Calculations on W2Mo2Se7Te (space group Pm) ((100) in-plane biaxial strain of -0.75%) with rev-vdW-DF2 yield a distance from tellurium to the furthest atom in its first coordination sphere of 2.714 Å and a strain perpendicular to the (100) plane of 0.534 %.

Calculations on Zn6STe5 (space group Cm) ((010) in-plane biaxial strain of -1%) with PBE yield a distance from tellurium to the furthest atom in its first coordination sphere of 2.682 Å and a strain perpendicular to the (010) plane of 0.799 %.

With r2SCAN, we obtain for IrTe2 (space group C2/m) (+1% biaxial strain in the (001) plane) a distance from tellurium to the furthest atom in its first coordination sphere of 2.970 Å and a strain perpendicular to the (001) plane of -1.127 %.

With PBE+D3(BJ), we obtain for Sb2Te3 (space group Pnma) (-2.4% uniaxial strain along [001]) a distance from tellurium to the furthest atom in its first coordination sphere of 3.236 Å and an average Poisson strain of 1.048 %.

With PBEsol, we obtain for BaTeSe (space group Fmmm) (-1% biaxial strain in the (010) plane) a distance from tellurium to the furthest atom in its first coordination sphere of 2.750 Å and a strain perpendicular to the (010) plane of 0.429 %.

With rev-vdW-DF2, we obtain for MoW3Te8 (space group Imm2) (uniaxial strain ε = -0.75% along [001]) a distance from tellurium to the furthest atom in its first coordination sphere of 2.737 Å and an average Poisson strain of 0.139 %.

Calculations on GeSc2Se2Te2 (space group Imm2) (-3% biaxial strain in the (001) plane, other dimensions held) with LDA (remark: doubtful) yield a distance from tellurium to the furthest atom in its first coordination sphere of 2.903 Å.

With PBE, we obtain for Zn3SeTe2 (space group Cmc2_1) a distance from tellurium to the furthest atom in its first coordination sphere of 2.674 Å.

Calculations on GST (space group Cm) (uniaxial strain ε = -1.5% along [001]) with r2SCAN yield a distance from tellurium to the furthest atom in its first coordination sphere of 3.381 Å and an average Poisson strain of 0.320 %.

With PBE+D3(BJ), we obtain for BiSbTe3 (space group P2/m) (uniaxial strain ε = +3% along [010]) a distance from tellurium to the furthest atom in its first coordination sphere of 3.225 Å and an average Poisson strain of -1.012 %.

Calculations on Mg3SeTe2 (space group Imm2) with r2SCAN yield a distance from tellurium to the furthest atom in its first coordination sphere of 2.797 Å.

Calculations on MgPdTe4 (space group P2_1/c) ((010) in-plane biaxial strain of +1%) with PBEsol yield a distance from tellurium to the furthest atom in its first coordination sphere of 3.007 Å and a strain perpendicular to the (010) plane of -0.963 %.

With PBE, we obtain for Rb2Pd3Te4 (space group Fddd) (+2% uniaxial strain along [100]) a distance from tellurium to the furthest atom in its first coordination sphere of 2.658 Å and an average Poisson strain of -0.795 %.

With PBE, we obtain for SnGe2Te3 (space group Cm) (-2% biaxial strain in the (100) plane) a distance from tellurium to the furthest atom in its first coordination sphere of 3.501 Å and a strain perpendicular to the (100) plane of 0.643 %.

With PBE+D3(BJ), we obtain for WSeTe (space group Pm) (-1% biaxial strain in the (001) plane) a distance from tellurium to the furthest atom in its first coordination sphere of 2.813 Å and a strain perpendicular to the (001) plane of 1.024 %.

Calculations on FeTeS (space group P2_1/c) (uniaxial strain ε = +2% along [010]) with PBE yield a distance from tellurium to the furthest atom in its first coordination sphere of 2.747 Å and an average Poisson strain of -0.271 %.

Calculations on SnGeSb2Te5 (space group Cm) (-1% uniaxial strain along [001]) with r2SCAN yield a distance from tellurium to the furthest atom in its first coordination sphere of 3.456 Å and an average Poisson strain of 0.095 %.

With LDA, we obtain for Sb4Te3Se3 (space group Cm) ((001) in-plane biaxial strain of -1.5%) a distance from tellurium to the furthest atom in its first coordination sphere of 3.350 Å and a strain perpendicular to the (001) plane of 1.476 %.

Calculations on W3MoSe2Te6 (space group Pm) (-3% biaxial strain in the (001) plane) with r2SCAN+D3(BJ) yield a distance from tellurium to the furthest atom in its first coordination sphere of 2.778 Å and a strain perpendicular to the (001) plane of 2.757 %.

With PBEsol, we obtain for Ti5Te2Se2 (space group C2/m) ((100) in-plane biaxial strain of -2.4%) a distance from tellurium to the furthest atom in its first coordination sphere of 2.909 Å and a strain perpendicular to the (100) plane of 1.908 %.

Calculations on Mg2Cd3ZnTe6 (space group C222) with r2SCAN yield a distance from tellurium to the furthest atom in its first coordination sphere of 2.843 Å.

Calculations on Cd4ZnTe5 (space group Imm2) with r2SCAN yield a distance from tellurium to the furthest atom in its first coordination sphere of 2.841 Å.

With PBEsol, we obtain for InCuOTe (space group Pmm2) a distance from tellurium to the furthest atom in its first coordination sphere of 2.800 Å.

Calculations on Sn5STe4 (space group I4/mmm) ((001) in-plane biaxial strain of +1%) with PBE (remark: doubtful) yield a distance from tellurium to the furthest atom in its first coordination sphere of 3.332 Å.

Calculations on Mo2SSe2Te (space group Cm) (uniaxial strain ε = -1.2% along [001]) with r2SCAN+D3(BJ) yield a distance from tellurium to the furthest atom in its first coordination sphere of 2.698 Å and an average Poisson strain of 0.240 %.

Calculations on gamma-germanium telluride (space group Pnma) ((001) in-plane biaxial strain of +1%) with r2SCAN+rVV10 yield a distance from tellurium to the furthest atom in its first coordination sphere of 3.250 Å and a strain perpendicular to the (001) plane of -0.305 %.

Calculations on Sn2Ge2SeTe3 (space group Cm) (uniaxial strain ε = -0.8% along [001]) with PBE yield a distance from tellurium to the furthest atom in its first coordination sphere of 3.360 Å and an average Poisson strain of 0.302 %.

With PBEsol, we obtain for Pb5Sn5S6Te4 (space group Cm) ((100) in-plane biaxial strain of -1.2%) a distance from tellurium to the furthest atom in its first coordination sphere of 3.284 Å and a strain perpendicular to the (100) plane of 0.355 %.

Calculations on Au3TaS2Te2 (space group Cmm2) ((010) in-plane biaxial strain of -0.8%) with r2SCAN yield a distance from tellurium to the furthest atom in its first coordination sphere of 2.750 Å and a strain perpendicular to the (010) plane of 0.516 %.

With PBE, we obtain for Pb6SeTe5 (space group C2/m) ((100) in-plane biaxial strain of +1.2%) a distance from tellurium to the furthest atom in its first coordination sphere of 3.320 Å.

With rev-vdW-DF2, we obtain for WMo3Te8 (space group Imm2) (-1% biaxial strain in the (010) plane) a distance from tellurium to the furthest atom in its first coordination sphere of 2.730 Å and a strain perpendicular to the (010) plane of 0.511 %.

Calculations on VPtTe4 (space group C2/m) (uniaxial strain ε = -1.5% along [001]) with PBE+D3(BJ) yield a distance from tellurium to the furthest atom in its first coordination sphere of 2.711 Å and an average Poisson strain of 0.611 %.